Simulation summary

1. hexagonal AsCuNa2 (P6_3/mmc): DFT-r2SCAN average volume per atom 19.6 Å3/atom